r2SCAN run on Ba2Ag(PO4)2 [C2/m] finished: energy of formation = -2.59 eV per atom
r2SCAN run on Ti3Mn4AlH [#119] finished: density = 5.36 g/cm³, cohesive energy = 3.88 eV/atom, states at Fermi level = 0.457 per eV per atom
r2SCAN run on Ni5N(110) [#87], no spin finished: work function = 4.96 eV
r2SCAN+rVV10 run on Ga2Te [P-3m1] finished: volume = 27.6 Å³ per atom
r2SCAN run on LaCu5Si [#11] finished: density = 7.33 g/cm³, energy above competing phases = 24 meV/atom, cohesive energy = 4.28 eV/atom, states at Fermi level = 0.37 per eV per atom
r2SCAN run on Cu2RhO2F [#2] finished: density = 6.55 g/cm³, energy above competing phases = 50 meV/atom, cohesive energy = 4.24 eV/atom, states at Fermi level = 0.14 per eV per atom
r2SCAN run on Mn2Ni3Si3 [#62], no spin finished: energy of formation = -0.26 eV per atom
r2SCAN run on Zr2WN4 [#165] finished: energy of formation = -1.31 eV per atom
r2SCAN+U run on Y3MnO6 [#2] (remark: the magnetic order is undecided) finished: net moment = 0.40 μB per atom
r2SCAN+rVV10 run on Bi4O5S [#4] finished: net moment = 0.00 μB per atom
r2SCAN run on SnSi5 [#156] finished: net moment = 0.00 μB per atom
PBEsol run on Ta3Fe3BiSb2 [P3m1] finished: shear modulus = 87 GPa, Young's modulus = 226 GPa